| Compound | Symmetry | System | Theory | Remark | Result |
|---|---|---|---|---|---|
| ScGeSe | P4/nmm, No. 129 | - | PBEsol | - | density of electronic states g(E) within roughly 0.4 eV on either side of the Fermi level 0.409 states/eV per atom; Voigt–Reuss–Hill shear modulus 55.41 GPa; Young's modulus E in the Hill approximation 136.9 GPa; elastic stiffness coefficient c11 178.7 GPa; elastic stiffness coefficient c12 59.14 GPa; elastic stiffness coefficient c13 43.41 GPa |
| CaRhGeSi2 | I4mm, No. 107 | neutral Ge monovacancy, 25-atom cell | r2SCAN | - | density of electronic states g(E) within roughly 0.4 eV on either side of the Fermi level 0.389 states/eV per atom |
| SnGe8Si | R3m, No. 160 | - | r2SCAN+SOC | - | density of electronic states g(E) within roughly 0.4 eV on either side of the Fermi level 0.038 states/eV per atom |
| La2BiTe | R-3m | - | HSE06 | - | density of electronic states g(E) within roughly 0.4 eV on either side of the Fermi level 0.377 states/eV per atom |
| Sc6BSe5 | C2/m, No. 12 | S substitutional on Se (site 3 of 3), 1 in 15 | r2SCAN+rVV10 | - | density of electronic states g(E) within roughly 0.4 eV on either side of the Fermi level 0.419 states/eV per atom |
| Rh2Ni2AsP | P4mm, No. 99 | Co substitutional on As, 1 in 4 | MS1 | - | density of electronic states g(E) within roughly 0.4 eV on either side of the Fermi level 0.508 states/eV per atom; spin polarization around the Fermi energy -25.31 %; cell spin magnetic moment 4.236 Bohr magnetons; maximum site-projected spin moment 2.333 Bohr magnetons |
| Ca3ReO6 | P21/c | Ta substituting for Re, 1 in 4 | PBEsol | - | density of electronic states g(E) within roughly 0.4 eV on either side of the Fermi level 0.370 states/eV per atom; spin polarization around the Fermi energy 34.98 %; cell spin magnetic moment 1.911 Bohr magnetons; maximum site-projected spin moment 0.321 Bohr magnetons |
| In2B2PSb3 | P-4m2 | - | PBEsol | - | density of electronic states g(E) within roughly 0.4 eV on either side of the Fermi level 0.135 states/eV per atom |
| SrRuIrSi2 | I-4m2, No. 119 | - | HSE06 | - | density of electronic states g(E) within roughly 0.4 eV on either side of the Fermi level 0.314 states/eV per atom |
| Si7C3Ge4 | Cm, No. 8 | neutral Si monovacancy (site 7 of 7), 42-atom cell | GFN1-xTB (tight binding) | - | density of electronic states g(E) within roughly 0.4 eV on either side of the Fermi level 0.263 states/eV per atom |
| Y2PtPd5 | Pbam, No. 55 | - | HSE06 | - | density of electronic states g(E) within roughly 0.4 eV on either side of the Fermi level 0.310 states/eV per atom |
| Ta5W6Mo | Immm, No. 71 | neutral W monovacancy (next to 2 Mo and 6 Ta), 24-atom cell | optPBE-vdW | - | density of electronic states g(E) within roughly 0.4 eV on either side of the Fermi level 0.754 states/eV per atom |
| Ca5Ag2Al | Fmmm, No. 69 | neutral Ag on the Al site, 32-atom cell | PBEsol | - | density of electronic states g(E) within roughly 0.4 eV on either side of the Fermi level 0.689 states/eV per atom |
| Zr3Zn3N | Fd-3m, No. 227 | Cd substitutional on Zr, 1 in 12 | r2SCAN | - | density of electronic states g(E) within roughly 0.4 eV on either side of the Fermi level 0.540 states/eV per atom |
| κ-Co3AlC | Pm-3m, No. 221 | Si substitutional on Al, 12.5% Si | r2SCAN | - | density of electronic states g(E) within roughly 0.4 eV on either side of the Fermi level 0.704 states/eV per atom |
| LaNi2SbN | Cmcm, No. 63 | - | r2SCAN+rVV10 | - | density of electronic states g(E) within roughly 0.4 eV on either side of the Fermi level 0.640 states/eV per atom |
| CoCuIn3 | P3m1 | Sn substituting for In (next to 3 Co and 3 Cu), 1 in 18 | SG4 | - | density of electronic states g(E) within roughly 0.4 eV on either side of the Fermi level 0.417 states/eV per atom |
| Sc6MgZnO2 | Fm-3m | - | PBEsol | - | density of electronic states g(E) within roughly 0.4 eV on either side of the Fermi level 0.601 states/eV per atom; Voigt–Reuss–Hill shear modulus 74.10 GPa; Young's modulus E in the Hill approximation 178.2 GPa; Γ-point frequency of the computational cell's topmost phonon branch 466.9 cm⁻¹; E_mix (ref. Sc3ZnO and Sc3MgO, both Pm-3m) 11.65 meV atom⁻¹; ν (Hill average) 0.202 |
| Pb4ZnCdSn2Te8 | I4/mmm, No. 139 | - | vdW-DF-cx | doubtful | density of electronic states g(E) within roughly 0.4 eV on either side of the Fermi level 0.212 states/eV per atom |
| Cr2Ir3B5 | Imm2, No. 44 | - | PBEsol | - | density of electronic states g(E) within roughly 0.4 eV on either side of the Fermi level 0.494 states/eV per atom |
| Y2CoPdC | P4/mmm, No. 123 | Cd substitutional on Pd, 1 in 6 | r2SCAN+rVV10 | - | density of electronic states g(E) within roughly 0.4 eV on either side of the Fermi level 0.448 states/eV per atom |
| ZrUS2Se2 | Pmn21, No. 31 | - | r2SCAN+SOC | - | density of electronic states g(E) within roughly 0.4 eV on either side of the Fermi level 0.387 states/eV per atom; maximum site-projected spin moment 1.972 Bohr magnetons; largest magnitude of the atomic orbital moment μ_L 1.137 Bohr magnetons |
| MgPd3Au12 | P4/mmm | Zn substituting for Pd (site 2 of 2), 1 in 6 | PBEsol | - | density of electronic states g(E) within roughly 0.4 eV on either side of the Fermi level 0.327 states/eV per atom |
| GdLa3O | Cmmm, No. 65 | Sc substitutional on Gd, 1 in 6 | r2SCAN | - | density of electronic states g(E) within roughly 0.4 eV on either side of the Fermi level 0.888 states/eV per atom; spin polarization around the Fermi energy -0.47 %; cell spin magnetic moment 7.341 Bohr magnetons; maximum site-projected spin moment 8.047 Bohr magnetons |